Rb2ScAlF4Cl4 [I4/mmm]
functional: HSE
E_f: -2.89 eV per atom

Sr3Zn3SeTeS4 [C2]
functional: GGA-PBEsol
E_f: -1.23 eV per atom

Bi2Sn3P6 (bismuth tin phosphide) [R3m]
functional: r²SCAN
E_f: 0.11 eV per atom

BaSBr [Immm]
functional: HSE
E_f: -2.04 eV per atom